Relaxed structures from a DFT study of the reaction GaCH3(g) → GaCH3* (adsorption of a growth species) on clean InAs(001)-β2(2×4)

They can include metastable forms and reference structures, such as a clean host or a free molecule. Learned potentials proposed many of the starting structures, and made any amorphous part.

A slab (As56CGaH27In44), relaxed in r2SCAN+rVV10 with the first 56 atoms held:
129
Lattice="17.2042 0 0 0 17.2042 0 0 0 27.5" pbc="T T F"
H 0.987 0 6
H 3.314 0 6
H 7.615 0 6
H 9.589 0 6
H 11.916 0 6
H 16.217 0 6
H 3.314 4.301 6
H 5.288 4.301 6
H 7.615 4.301 6
H 11.916 4.301 6
H 13.89 4.301 6
H 16.217 4.301 6
H 0.987 8.602 6
H 3.314 8.602 6
H 7.615 8.602 6
H 9.589 8.602 6
H 11.916 8.602 6
H 16.217 8.602 6
H 3.314 12.903 6
H 5.288 12.903 6
H 7.615 12.903 6
H 11.916 12.903 6
H 13.89 12.903 6
H 16.217 12.903 6
As 2.15 0 6.994
As 6.452 0 6.994
As 10.753 0 6.994
As 15.054 0 6.994
As 2.15 4.301 6.994
As 6.452 4.301 6.994
As 10.753 4.301 6.994
As 15.054 4.301 6.994
As 2.15 8.602 6.994
As 6.452 8.602 6.994
As 10.753 8.602 6.994
As 15.054 8.602 6.994
As 2.15 12.903 6.994
As 6.452 12.903 6.994
As 10.753 12.903 6.994
As 15.054 12.903 6.994
In 2.15 2.15 8.514
In 6.452 2.15 8.514
In 10.753 2.15 8.514
In 15.054 2.15 8.514
In 2.15 6.452 8.514
In 6.452 6.452 8.514
In 10.753 6.452 8.514
In 15.054 6.452 8.514
In 2.15 10.753 8.514
In 6.452 10.753 8.514
In 10.753 10.753 8.514
In 15.054 10.753 8.514
In 2.15 15.054 8.514
In 6.452 15.054 8.514
In 10.753 15.054 8.514
In 15.054 15.054 8.514
As 12.891 10.71 9.948
As 12.902 2.1 9.963
As 0.051 2.25 9.968
As 4.327 2.191 10.03
As 8.622 2.258 10.014
As 4.327 6.436 10.041
As 8.623 6.364 10.02
As 0.037 10.849 10.008
As 4.322 10.778 10.035
As 8.619 10.87 10.007
As 8.622 14.936 10.022
As 4.324 15.026 10.033
As 12.974 6.381 10.1
As 17.194 6.393 10.145
As 17.186 15.007 10.149
As 12.971 15.071 10.114
In 8.702 17.2 11.336
In 8.708 8.629 11.358
In 4.397 0.009 11.461
In 16.99 0.125 11.489
In 4.409 8.609 11.492
In 13.185 8.612 11.479
In 17.109 8.693 11.496
In 13.33 0.08 11.564
In 13.165 4.148 11.609
In 4.468 4.311 11.647
In 12.961 12.814 11.555
In 4.464 12.902 11.64
In 17.161 4.208 11.729
In 8.695 4.308 11.689
In 8.682 12.886 11.721
In 0.039 12.831 11.753
As 2.111 0.02 12.848
As 6.583 0.009 12.843
As 10.95 0.027 12.775
As 10.923 8.642 12.777
As 2.148 8.626 12.941
As 6.604 8.623 12.863
As 15.082 9.477 13.117
As 14.998 11.98 13.1
As 2.288 4.311 13.228
As 10.903 4.285 13.2
As 10.848 12.868 13.228
As 15.182 0.903 13.271
As 15.131 3.404 13.266
As 6.576 4.316 13.334
As 2.307 12.894 13.273
As 6.554 12.898 13.336
In 2.929 1.995 14.347
In 10.215 1.991 14.317
In 10.254 6.622 14.271
In 2.931 15.248 14.336
In 10.252 15.214 14.259
In 2.99 6.603 14.37
In 3.045 10.602 14.402
In 6.588 1.914 14.65
In 11.072 10.53 14.636
In 6.594 15.296 14.637
In 6.673 6.72 14.67
In 6.805 10.513 14.682
Ga 13.775 10.698 15.071
As 8.676 1.221 16.245
As 8.794 7.425 16.247
As 8.946 9.899 16.189
As 8.702 15.943 16.209
As 4.509 15.965 16.246
As 4.503 1.244 16.253
As 4.58 7.363 16.264
As 4.655 9.85 16.265
H 15.974 10.744 16.389
C 14.922 10.72 16.671
H 14.73 9.83 17.272
H 14.691 11.601 17.272

A slab (As56CGaH27In44), relaxed in r2SCAN+rVV10 with the first 56 atoms held:
129
Lattice="17.2042 0 0 0 17.2042 0 0 0 27.5" pbc="T T F"
H 0.987 0 6
H 3.314 0 6
H 7.615 0 6
H 9.589 0 6
H 11.916 0 6
H 16.217 0 6
H 3.314 4.301 6
H 5.288 4.301 6
H 7.615 4.301 6
H 11.916 4.301 6
H 13.89 4.301 6
H 16.217 4.301 6
H 0.987 8.602 6
H 3.314 8.602 6
H 7.615 8.602 6
H 9.589 8.602 6
H 11.916 8.602 6
H 16.217 8.602 6
H 3.314 12.903 6
H 5.288 12.903 6
H 7.615 12.903 6
H 11.916 12.903 6
H 13.89 12.903 6
H 16.217 12.903 6
As 2.15 0 6.994
As 6.452 0 6.994
As 10.753 0 6.994
As 15.054 0 6.994
As 2.15 4.301 6.994
As 6.452 4.301 6.994
As 10.753 4.301 6.994
As 15.054 4.301 6.994
As 2.15 8.602 6.994
As 6.452 8.602 6.994
As 10.753 8.602 6.994
As 15.054 8.602 6.994
As 2.15 12.903 6.994
As 6.452 12.903 6.994
As 10.753 12.903 6.994
As 15.054 12.903 6.994
In 2.15 2.15 8.514
In 6.452 2.15 8.514
In 10.753 2.15 8.514
In 15.054 2.15 8.514
In 2.15 6.452 8.514
In 6.452 6.452 8.514
In 10.753 6.452 8.514
In 15.054 6.452 8.514
In 2.15 10.753 8.514
In 6.452 10.753 8.514
In 10.753 10.753 8.514
In 15.054 10.753 8.514
In 2.15 15.054 8.514
In 6.452 15.054 8.514
In 10.753 15.054 8.514
In 15.054 15.054 8.514
As 12.9 2.118 9.966
As 4.326 2.182 10.028
As 8.622 2.239 10.017
As 0.05 2.258 9.966
As 8.618 6.332 10.012
As 4.323 6.43 10.038
As 4.322 10.776 10.033
As 12.898 10.778 9.963
As 0.038 10.851 9.997
As 8.619 10.87 10.008
As 8.626 14.918 10.029
As 4.326 15.022 10.029
As 12.98 6.415 10.119
As 17.185 6.391 10.145
As 17.196 15.023 10.126
As 12.969 15.08 10.118
In 8.651 8.608 11.315
In 8.704 17.181 11.344
In 4.393 0 11.461
In 16.989 0.129 11.479
In 4.376 8.605 11.486
In 13.198 8.681 11.47
In 17.064 8.697 11.485
In 13.326 0.091 11.56
In 13.164 4.164 11.615
In 4.455 4.302 11.64
In 4.459 12.9 11.64
In 13.083 12.857 11.615
In 17.153 4.208 11.73
In 8.684 4.284 11.696
In 8.704 12.872 11.742
In 17.159 12.856 11.709
As 10.874 8.605 12.734
As 2.106 0.01 12.843
As 6.58 17.2 12.843
As 10.951 17.193 12.79
As 2.106 8.623 12.926
As 6.572 8.604 12.859
As 2.276 4.3 13.221
As 10.894 4.262 13.203
As 15.097 9.674 13.179
As 15.087 12.154 13.239
As 2.274 12.9 13.218
As 10.894 12.854 13.245
As 15.181 0.908 13.266
As 15.126 3.41 13.271
As 6.558 4.299 13.331
As 6.554 12.89 13.333
In 2.918 1.983 14.342
In 10.211 1.962 14.319
In 10.227 6.595 14.26
In 2.918 15.223 14.32
In 10.248 15.187 14.299
In 2.948 6.6 14.355
In 2.978 10.62 14.376
In 10.831 10.526 14.618
In 6.581 15.286 14.641
In 6.578 1.899 14.651
In 6.625 6.697 14.665
H 13.57 6.697 14.666
In 6.715 10.503 14.673
Ga 13.188 9.262 14.805
C 13.44 7.41 15.485
H 12.586 7.109 16.098
H 14.334 7.366 16.11
As 4.49 1.234 16.249
As 8.666 1.214 16.249
As 8.744 7.373 16.235
As 4.574 9.848 16.247
As 8.812 9.856 16.218
As 8.681 15.935 16.227
As 4.488 15.955 16.236
As 4.528 7.361 16.25

A slab (As56CGaH27In44), relaxed in r2SCAN+rVV10 with the first 56 atoms held:
129
Lattice="17.2042 0 0 0 17.2042 0 0 0 27.5" pbc="T T F"
H 0.987 0 6
H 3.314 0 6
H 7.615 0 6
H 9.589 0 6
H 11.916 0 6
H 16.217 0 6
H 3.314 4.301 6
H 5.288 4.301 6
H 7.615 4.301 6
H 11.916 4.301 6
H 13.89 4.301 6
H 16.217 4.301 6
H 0.987 8.602 6
H 3.314 8.602 6
H 7.615 8.602 6
H 9.589 8.602 6
H 11.916 8.602 6
H 16.217 8.602 6
H 3.314 12.903 6
H 5.288 12.903 6
H 7.615 12.903 6
H 11.916 12.903 6
H 13.89 12.903 6
H 16.217 12.903 6
As 2.15 0 6.994
As 6.452 0 6.994
As 10.753 0 6.994
As 15.054 0 6.994
As 2.15 4.301 6.994
As 6.452 4.301 6.994
As 10.753 4.301 6.994
As 15.054 4.301 6.994
As 2.15 8.602 6.994
As 6.452 8.602 6.994
As 10.753 8.602 6.994
As 15.054 8.602 6.994
As 2.15 12.903 6.994
As 6.452 12.903 6.994
As 10.753 12.903 6.994
As 15.054 12.903 6.994
In 2.15 2.15 8.514
In 6.452 2.15 8.514
In 10.753 2.15 8.514
In 15.054 2.15 8.514
In 2.15 6.452 8.514
In 6.452 6.452 8.514
In 10.753 6.452 8.514
In 15.054 6.452 8.514
In 2.15 10.753 8.514
In 6.452 10.753 8.514
In 10.753 10.753 8.514
In 15.054 10.753 8.514
In 2.15 15.054 8.514
In 6.452 15.054 8.514
In 10.753 15.054 8.514
In 15.054 15.054 8.514
As 12.896 2.044 9.944
As 4.32 2.168 10.031
As 8.614 2.205 10.007
As 0.034 2.317 9.997
As 8.619 6.319 10.009
As 4.326 6.415 10.035
As 12.905 10.733 9.961
As 4.331 10.761 10.033
As 8.63 10.799 10.027
As 0.053 10.892 9.964
As 8.621 14.898 10.013
As 4.326 15.001 10.034
As 12.964 6.5 10.108
As 17.193 6.486 10.129
As 12.982 15.06 10.147
As 17.184 15.081 10.155
In 8.678 17.15 11.34
In 12.965 4.187 11.438
In 8.757 8.541 11.388
In 16.946 0.208 11.533
In 4.424 8.587 11.485
In 17.02 8.786 11.51
In 4.365 17.186 11.459
In 13.317 0.074 11.616
In 4.417 4.29 11.642
In 13.339 8.726 11.575
In 13.178 12.791 11.6
In 4.464 12.875 11.649
In 8.576 4.262 11.664
In 17.194 4.338 11.71
In 8.696 12.848 11.699
In 17.152 12.87 11.701
As 11.013 8.507 12.788
As 10.925 17.073 12.782
As 6.555 17.164 12.843
As 2.077 -0.001 12.857
As 2.142 8.6 12.881
As 6.627 8.554 12.856
As 14.977 3.613 13.114
As 10.779 4.161 13.103
As 10.904 12.827 13.212
As 2.277 12.874 13.215
As 15.111 1.069 13.331
As 2.257 4.31 13.264
As 6.511 4.264 13.339
As 15.199 9.548 13.278
As 15.141 12.049 13.255
As 6.574 12.848 13.337
In 10.187 1.874 14.247
In 10.281 10.492 14.307
In 10.187 15.111 14.331
In 2.897 15.195 14.318
In 2.902 1.968 14.35
In 3.012 6.623 14.353
In 2.988 10.578 14.359
In 10.956 6.512 14.517
In 6.557 15.249 14.642
In 6.567 1.863 14.651
In 6.77 6.653 14.667
In 6.685 10.44 14.68
Ga 13.116 4.732 14.809
H 12.998 2.231 15.518
C 12.912 3.184 16.047
As 8.671 1.193 16.226
As 8.934 7.199 16.178
As 4.626 7.34 16.24
As 4.465 15.932 16.232
As 8.641 15.915 16.247
As 4.48 1.21 16.252
As 8.8 9.675 16.258
As 4.58 9.824 16.259
H 11.953 3.243 16.568
H 13.713 3.218 16.79

A slab (As56CGaH27In44), relaxed in r2SCAN+rVV10 with the first 56 atoms held:
129
Lattice="17.2042 0 0 0 17.2042 0 0 0 27.5" pbc="T T F"
H 0.987 0 6
H 3.314 0 6
H 7.615 0 6
H 9.589 0 6
H 11.916 0 6
H 16.217 0 6
H 3.314 4.301 6
H 5.288 4.301 6
H 7.615 4.301 6
H 11.916 4.301 6
H 13.89 4.301 6
H 16.217 4.301 6
H 0.987 8.602 6
H 3.314 8.602 6
H 7.615 8.602 6
H 9.589 8.602 6
H 11.916 8.602 6
H 16.217 8.602 6
H 3.314 12.903 6
H 5.288 12.903 6
H 7.615 12.903 6
H 11.916 12.903 6
H 13.89 12.903 6
H 16.217 12.903 6
As 2.15 0 6.994
As 6.452 0 6.994
As 10.753 0 6.994
As 15.054 0 6.994
As 2.15 4.301 6.994
As 6.452 4.301 6.994
As 10.753 4.301 6.994
As 15.054 4.301 6.994
As 2.15 8.602 6.994
As 6.452 8.602 6.994
As 10.753 8.602 6.994
As 15.054 8.602 6.994
As 2.15 12.903 6.994
As 6.452 12.903 6.994
As 10.753 12.903 6.994
As 15.054 12.903 6.994
In 2.15 2.15 8.514
In 6.452 2.15 8.514
In 10.753 2.15 8.514
In 15.054 2.15 8.514
In 2.15 6.452 8.514
In 6.452 6.452 8.514
In 10.753 6.452 8.514
In 15.054 6.452 8.514
In 2.15 10.753 8.514
In 6.452 10.753 8.514
In 10.753 10.753 8.514
In 15.054 10.753 8.514
In 2.15 15.054 8.514
In 6.452 15.054 8.514
In 10.753 15.054 8.514
In 15.054 15.054 8.514
As 12.897 2.061 9.961
As 0.047 2.237 9.959
As 4.319 2.2 10.009
As 8.625 2.243 10.004
As 8.615 6.366 10.038
As 12.891 10.681 9.983
As 0.053 10.841 9.979
As 4.324 10.752 10.026
As 8.622 10.825 10.02
As 8.634 14.967 10.002
As 4.302 15.107 9.982
As 12.968 6.43 10.144
As 17.201 6.419 10.141
As 4.341 6.471 10.051
As 17.196 14.987 10.14
As 12.965 14.997 10.155
In 8.711 0 11.359
In 8.66 8.598 11.426
In 4.364 0.042 11.467
In 16.977 0.103 11.465
In 17.023 8.724 11.517
In 4.29 12.954 11.494
In 13.322 0.032 11.565
In 13.18 4.14 11.564
In 4.442 4.316 11.606
In 4.491 8.619 11.55
In 13.309 8.654 11.595
In 8.733 12.904 11.639
In 17.132 4.215 11.684
In 8.673 4.284 11.674
In 13.12 12.725 11.657
In 17.139 12.8 11.738
As 6.565 0.153 12.815
As 10.944 17.102 12.814
As 2.084 17.19 12.843
As 2.173 8.634 12.917
As 10.914 8.562 12.87
As 6.46 13.248 12.98
As 10.907 4.176 13.142
As 6.627 8.848 13.067
As 15.121 3.398 13.239
As 2.249 4.267 13.163
As 15.176 0.895 13.252
As 6.541 4.353 13.282
As 15.182 9.484 13.283
As 15.112 11.987 13.29
As 10.785 12.724 13.34
As 2.291 12.827 13.274
In 10.211 1.905 14.304
In 2.884 1.978 14.319
In 10.292 6.459 14.279
In 2.882 6.555 14.307
In 10.147 15.114 14.324
In 2.918 15.191 14.303
In 3.215 10.532 14.407
In 9.977 10.378 14.531
In 6.606 11.158 14.532
In 6.531 15.432 14.571
In 6.556 2 14.668
In 6.625 6.723 14.652
As 8.647 1.239 16.244
As 4.456 1.273 16.236
As 4.47 15.994 16.216
As 8.598 15.959 16.227
As 8.742 6.829 16.31
As 4.496 7.04 16.27
As 4.403 9.439 16.534
As 9.03 9.203 16.723
Ga 6.793 10.36 16.946
C 6.71 11.339 18.648
H 5.849 12.006 18.665
H 7.62 11.925 18.779
H 6.627 10.628 19.472

A slab (As56CGaH27In44), relaxed in r2SCAN+rVV10 with the first 56 atoms held:
129
Lattice="17.2042 0 0 0 17.2042 0 0 0 27.5" pbc="T T F"
H 0.987 0 6
H 3.314 0 6
H 7.615 0 6
H 9.589 0 6
H 11.916 0 6
H 16.217 0 6
H 3.314 4.301 6
H 5.288 4.301 6
H 7.615 4.301 6
H 11.916 4.301 6
H 13.89 4.301 6
H 16.217 4.301 6
H 0.987 8.602 6
H 3.314 8.602 6
H 7.615 8.602 6
H 9.589 8.602 6
H 11.916 8.602 6
H 16.217 8.602 6
H 3.314 12.903 6
H 5.288 12.903 6
H 7.615 12.903 6
H 11.916 12.903 6
H 13.89 12.903 6
H 16.217 12.903 6
As 2.15 0 6.994
As 6.452 0 6.994
As 10.753 0 6.994
As 15.054 0 6.994
As 2.15 4.301 6.994
As 6.452 4.301 6.994
As 10.753 4.301 6.994
As 15.054 4.301 6.994
As 2.15 8.602 6.994
As 6.452 8.602 6.994
As 10.753 8.602 6.994
As 15.054 8.602 6.994
As 2.15 12.903 6.994
As 6.452 12.903 6.994
As 10.753 12.903 6.994
As 15.054 12.903 6.994
In 2.15 2.15 8.514
In 6.452 2.15 8.514
In 10.753 2.15 8.514
In 15.054 2.15 8.514
In 2.15 6.452 8.514
In 6.452 6.452 8.514
In 10.753 6.452 8.514
In 15.054 6.452 8.514
In 2.15 10.753 8.514
In 6.452 10.753 8.514
In 10.753 10.753 8.514
In 15.054 10.753 8.514
In 2.15 15.054 8.514
In 6.452 15.054 8.514
In 10.753 15.054 8.514
In 15.054 15.054 8.514
As 4.32 2.139 10.013
As 12.9 2.13 9.963
As 8.618 2.246 10.012
As 0.051 2.252 9.967
As 4.315 6.407 10.025
As 8.63 6.372 10.028
As 12.891 10.721 9.988
As 0.052 10.845 9.974
As 4.323 10.777 10.028
As 8.622 10.859 10.02
As 8.623 14.923 10.025
As 4.324 15.009 10.029
As 17.195 6.42 10.138
As 12.963 6.477 10.149
As 17.193 15.027 10.128
As 12.971 15.053 10.125
In 8.709 17.189 11.336
In 4.376 8.597 11.446
In 8.829 8.629 11.381
In 13.324 0.085 11.533
In 16.966 0.128 11.481
In 16.894 8.724 11.48
In 4.388 17.181 11.471
In 13.149 4.204 11.586
In 4.414 4.258 11.593
In 13.16 8.695 11.649
In 13.049 12.809 11.641
In 4.462 12.89 11.636
In 17.102 4.229 11.693
In 8.704 4.301 11.672
In 17.065 12.838 11.681
In 8.779 12.876 11.73
As 6.603 8.451 12.743
As 2.097 0.012 12.846
As 10.953 0.077 12.768
As 6.579 17.138 12.839
As 2.078 8.606 12.851
As 10.88 8.852 13.04
As 6.523 4.182 13.246
As 2.252 4.254 13.203
As 10.883 4.321 13.219
As 15.077 12.032 13.247
As 2.232 12.969 13.168
As 15.16 0.919 13.257
As 15.1 3.422 13.252
As 15.125 9.525 13.271
As 10.889 12.846 13.303
As 6.58 12.878 13.298
In 2.901 6.577 14.245
In 10.283 15.224 14.2
In 10.192 2.016 14.323
In 10.226 6.672 14.255
In 2.684 10.663 14.319
In 2.916 15.245 14.336
In 2.929 1.962 14.357
In 6.641 10.42 14.412
In 6.541 6.532 14.528
In 6.574 1.833 14.644
In 6.602 15.257 14.674
In 11.178 10.691 15.239
As 4.496 9.805 16.012
As 8.665 1.199 16.246
As 8.545 7.023 16.226
As 4.488 7.332 16.17
As 8.741 15.924 16.181
As 4.497 1.213 16.269
As 8.365 9.496 16.329
As 4.492 15.933 16.257
Ga 6.365 9.089 17.605
C 5.922 8.562 19.428
H 6.217 7.521 19.565
H 4.851 8.664 19.596
H 6.472 9.186 20.132

A slab (As56CGaH27In44), relaxed in r2SCAN+rVV10 with the first 56 atoms held:
129
Lattice="17.2042 0 0 0 17.2042 0 0 0 27.5" pbc="T T F"
H 0.987 0 6
H 3.314 0 6
H 7.615 0 6
H 9.589 0 6
H 11.916 0 6
H 16.217 0 6
H 3.314 4.301 6
H 5.288 4.301 6
H 7.615 4.301 6
H 11.916 4.301 6
H 13.89 4.301 6
H 16.217 4.301 6
H 0.987 8.602 6
H 3.314 8.602 6
H 7.615 8.602 6
H 9.589 8.602 6
H 11.916 8.602 6
H 16.217 8.602 6
H 3.314 12.903 6
H 5.288 12.903 6
H 7.615 12.903 6
H 11.916 12.903 6
H 13.89 12.903 6
H 16.217 12.903 6
As 2.15 0 6.994
As 6.452 0 6.994
As 10.753 0 6.994
As 15.054 0 6.994
As 2.15 4.301 6.994
As 6.452 4.301 6.994
As 10.753 4.301 6.994
As 15.054 4.301 6.994
As 2.15 8.602 6.994
As 6.452 8.602 6.994
As 10.753 8.602 6.994
As 15.054 8.602 6.994
As 2.15 12.903 6.994
As 6.452 12.903 6.994
As 10.753 12.903 6.994
As 15.054 12.903 6.994
In 2.15 2.15 8.514
In 6.452 2.15 8.514
In 10.753 2.15 8.514
In 15.054 2.15 8.514
In 2.15 6.452 8.514
In 6.452 6.452 8.514
In 10.753 6.452 8.514
In 15.054 6.452 8.514
In 2.15 10.753 8.514
In 6.452 10.753 8.514
In 10.753 10.753 8.514
In 15.054 10.753 8.514
In 2.15 15.054 8.514
In 6.452 15.054 8.514
In 10.753 15.054 8.514
In 15.054 15.054 8.514
As 12.896 2.114 9.971
As 4.324 2.175 10.026
As 0.049 2.253 9.963
As 8.622 2.264 10.026
As 8.617 6.329 10.012
As 4.326 6.425 10.032
As 12.897 10.715 9.968
As 4.325 10.781 10.026
As 0.048 10.856 9.963
As 8.616 10.856 10.014
As 8.622 14.948 10.026
As 4.327 15.022 10.031
As 12.971 6.447 10.141
As 17.193 6.415 10.129
As 12.97 15.048 10.138
As 17.193 15.016 10.129
In 8.694 8.585 11.327
In 8.701 0.005 11.352
In 4.383 -0.002 11.465
In 16.977 0.124 11.472
In 4.378 8.606 11.467
In 16.967 8.728 11.47
In 13.329 0.078 11.557
In 13.155 4.179 11.611
In 4.429 4.296 11.629
In 13.312 8.686 11.568
In 13.164 12.783 11.6
In 4.44 12.899 11.636
In 17.132 4.227 11.697
In 8.697 4.309 11.722
In 17.133 12.83 11.697
In 8.686 12.894 11.703
As 10.912 8.606 12.746
As 2.094 0.01 12.841
As 2.084 8.622 12.837
As 6.577 8.607 12.838
As 6.571 17.196 12.848
As 10.948 17.201 12.798
As 2.249 4.297 13.203
As 10.892 4.297 13.228
As 2.254 12.901 13.202
As 10.887 12.883 13.227
As 15.177 0.914 13.262
As 15.122 3.416 13.255
As 6.536 4.273 13.314
As 15.171 9.516 13.264
As 15.12 12.019 13.256
As 6.547 12.894 13.329
In 2.901 1.989 14.335
In 10.22 1.982 14.324
In 2.856 6.622 14.317
In 2.907 10.595 14.329
In 10.217 10.557 14.324
In 2.898 15.218 14.311
In 10.2 15.208 14.304
In 10.499 6.647 14.425
In 6.477 6.664 14.589
In 6.56 1.89 14.661
In 6.577 10.497 14.654
In 6.561 15.289 14.652
As 4.467 1.225 16.248
As 8.541 7.323 16.189
As 4.435 7.355 16.225
As 4.481 9.84 16.242
As 4.462 15.946 16.235
As 8.657 15.953 16.245
As 8.66 1.231 16.25
As 8.675 9.791 16.281
Ga 11.28 7.44 16.798
C 11.273 7.983 18.682
H 10.635 8.857 18.812
H 12.284 8.206 19.021
H 10.863 7.162 19.274

A slab (As56CGaH27In44), relaxed in r2SCAN+rVV10 with the first 56 atoms held:
129
Lattice="17.2042 0 0 0 17.2042 0 0 0 27.5" pbc="T T F"
H 0.987 0 6
H 3.314 0 6
H 7.615 0 6
H 9.589 0 6
H 11.916 0 6
H 16.217 0 6
H 3.314 4.301 6
H 5.288 4.301 6
H 7.615 4.301 6
H 11.916 4.301 6
H 13.89 4.301 6
H 16.217 4.301 6
H 0.987 8.602 6
H 3.314 8.602 6
H 7.615 8.602 6
H 9.589 8.602 6
H 11.916 8.602 6
H 16.217 8.602 6
H 3.314 12.903 6
H 5.288 12.903 6
H 7.615 12.903 6
H 11.916 12.903 6
H 13.89 12.903 6
H 16.217 12.903 6
As 2.15 0 6.994
As 6.452 0 6.994
As 10.753 0 6.994
As 15.054 0 6.994
As 2.15 4.301 6.994
As 6.452 4.301 6.994
As 10.753 4.301 6.994
As 15.054 4.301 6.994
As 2.15 8.602 6.994
As 6.452 8.602 6.994
As 10.753 8.602 6.994
As 15.054 8.602 6.994
As 2.15 12.903 6.994
As 6.452 12.903 6.994
As 10.753 12.903 6.994
As 15.054 12.903 6.994
In 2.15 2.15 8.514
In 6.452 2.15 8.514
In 10.753 2.15 8.514
In 15.054 2.15 8.514
In 2.15 6.452 8.514
In 6.452 6.452 8.514
In 10.753 6.452 8.514
In 15.054 6.452 8.514
In 2.15 10.753 8.514
In 6.452 10.753 8.514
In 10.753 10.753 8.514
In 15.054 10.753 8.514
In 2.15 15.054 8.514
In 6.452 15.054 8.514
In 10.753 15.054 8.514
In 15.054 15.054 8.514
As 12.895 2.11 9.967
As 4.325 2.178 10.023
As 0.048 2.25 9.96
As 8.622 2.251 10.018
As 4.323 6.433 10.035
As 8.625 6.35 10.028
As 12.892 10.708 9.976
As 4.322 10.779 10.031
As 8.624 10.846 10.026
As 0.05 10.853 9.968
As 8.621 14.945 10.022
As 4.325 15.025 10.027
As 17.195 6.418 10.133
As 12.968 6.45 10.145
As 12.971 15.05 10.133
As 17.192 15.014 10.124
In 8.747 8.599 11.376
In 8.699 17.201 11.355
In 4.379 0.001 11.46
In 16.971 0.12 11.461
In 4.339 8.609 11.481
In 17.005 8.728 11.496
In 13.332 0.076 11.552
In 13.163 4.177 11.596
In 4.418 4.301 11.622
In 13.291 8.681 11.591
In 13.168 12.787 11.594
In 4.405 12.902 11.63
In 17.131 4.225 11.69
In 8.705 4.295 11.698
In 17.134 12.834 11.699
In 8.696 12.895 11.7
As 2.089 0.019 12.828
As 6.568 8.592 12.807
As 6.566 17.197 12.845
As 10.947 17.198 12.79
As 2.096 8.637 12.936
As 10.936 8.593 12.912
As 15.121 3.413 13.249
As 2.244 4.278 13.202
As 10.893 4.261 13.233
As 2.239 12.926 13.217
As 10.896 12.911 13.22
As 15.176 0.912 13.257
As 6.542 4.258 13.289
As 15.173 9.517 13.262
As 15.119 12.017 13.254
As 6.53 12.923 13.295
In 2.896 1.981 14.327
In 10.196 1.959 14.317
In 2.887 15.238 14.3
In 10.195 15.217 14.295
In 2.847 6.583 14.372
In 10.233 6.559 14.427
In 10.254 10.625 14.432
In 6.551 6.646 14.547
In 2.84 10.643 14.478
In 6.556 10.529 14.554
In 6.557 1.886 14.662
In 6.549 15.298 14.658
As 4.458 1.237 16.247
As 4.551 7.31 16.247
As 8.653 15.941 16.243
As 4.446 15.958 16.233
As 8.652 1.22 16.255
As 8.509 7.376 16.289
As 4.603 9.779 16.289
As 8.53 9.845 16.286
Ga 6.541 8.57 17.758
C 6.517 8.453 19.727
H 6.487 7.404 20.028
H 7.417 8.916 20.133
H 5.637 8.964 20.117

A slab (As56CGaH27In44), relaxed in r2SCAN+rVV10 with the first 56 atoms held:
129
Lattice="17.2042 0 0 0 17.2042 0 0 0 27.5" pbc="T T F"
H 0.987 0 6
H 3.314 0 6
H 7.615 0 6
H 9.589 0 6
H 11.916 0 6
H 16.217 0 6
H 3.314 4.301 6
H 5.288 4.301 6
H 7.615 4.301 6
H 11.916 4.301 6
H 13.89 4.301 6
H 16.217 4.301 6
H 0.987 8.602 6
H 3.314 8.602 6
H 7.615 8.602 6
H 9.589 8.602 6
H 11.916 8.602 6
H 16.217 8.602 6
H 3.314 12.903 6
H 5.288 12.903 6
H 7.615 12.903 6
H 11.916 12.903 6
H 13.89 12.903 6
H 16.217 12.903 6
As 2.15 0 6.994
As 6.452 0 6.994
As 10.753 0 6.994
As 15.054 0 6.994
As 2.15 4.301 6.994
As 6.452 4.301 6.994
As 10.753 4.301 6.994
As 15.054 4.301 6.994
As 2.15 8.602 6.994
As 6.452 8.602 6.994
As 10.753 8.602 6.994
As 15.054 8.602 6.994
As 2.15 12.903 6.994
As 6.452 12.903 6.994
As 10.753 12.903 6.994
As 15.054 12.903 6.994
In 2.15 2.15 8.514
In 6.452 2.15 8.514
In 10.753 2.15 8.514
In 15.054 2.15 8.514
In 2.15 6.452 8.514
In 6.452 6.452 8.514
In 10.753 6.452 8.514
In 15.054 6.452 8.514
In 2.15 10.753 8.514
In 6.452 10.753 8.514
In 10.753 10.753 8.514
In 15.054 10.753 8.514
In 2.15 15.054 8.514
In 6.452 15.054 8.514
In 10.753 15.054 8.514
In 15.054 15.054 8.514
As 12.895 2.12 9.977
As 4.327 2.176 10.029
As 0.051 2.25 9.966
As 8.628 2.262 10.033
As 8.61 6.299 9.99
As 4.325 6.423 10.032
As 12.896 10.72 9.973
As 0.049 10.846 9.969
As 4.324 10.779 10.029
As 8.61 10.91 9.985
As 8.629 14.942 10.037
As 4.327 15.03 10.03
As 12.971 6.441 10.139
As 17.194 6.412 10.13
As 12.97 15.042 10.143
As 17.194 15.012 10.132
In 8.639 8.606 11.197
In 8.715 0.001 11.358
In 4.391 0.001 11.473
In 16.982 0.121 11.476
In 4.349 8.601 11.468
In 16.952 8.719 11.477
In 13.327 0.077 11.556
In 13.146 4.185 11.627
In 4.442 4.297 11.632
In 13.284 8.679 11.57
In 13.141 12.781 11.627
In 4.438 12.905 11.628
In 17.136 4.226 11.7
In 8.728 4.307 11.735
In 17.13 12.823 11.702
In 8.729 12.892 11.738
As 10.816 8.611 12.604
As 2.1 0.008 12.847
As 10.956 0.003 12.813
As 6.586 8.604 12.784
As 6.583 0.002 12.852
As 2.072 8.608 12.864
As 2.264 4.296 13.212
As 2.26 12.901 13.208
As 15.178 0.911 13.26
As 15.126 3.413 13.258
As 6.56 4.276 13.314
As 10.901 4.356 13.294
As 15.149 9.506 13.268
As 15.116 12.008 13.261
As 10.902 12.829 13.298
As 6.556 12.928 13.309
In 2.914 1.985 14.34
In 10.232 2.001 14.337
In 2.933 6.615 14.309
In 2.925 10.591 14.325
In 2.912 15.219 14.321
In 10.235 15.196 14.321
In 10.401 6.776 14.412
In 10.443 10.423 14.453
In 6.596 6.685 14.552
In 6.586 10.524 14.551
In 6.577 1.893 14.674
In 6.576 15.308 14.666
As 4.546 7.366 16.203
As 4.544 9.839 16.209
As 4.473 15.955 16.246
As 4.477 1.236 16.258
As 8.674 1.233 16.262
As 8.582 7.396 16.323
As 8.554 9.827 16.32
As 8.677 15.954 16.253
Ga 11.15 8.629 16.509
C 11.372 8.548 18.47
H 12.307 9.04 18.745
H 11.414 7.504 18.782
H 10.541 9.039 18.975
